Simulation summary

crystal & symmetry & system & functional & remark & result \\
\hline
Na3BrI2 & Cc & P1 order with 56% unlike pairs & HSE06 & - & computed bandgap 4.76 eV \\
BiTl$_3$Te$_4$ & I4/mmm, #139 & - & HSE06 & doubtful: the average over energy may be far from the value at the Fermi level itself, and can even change the other way & D(E) averaged from about 0.2 eV below to about 0.2 eV above E$_F$ 0.330 states/eV per atom \\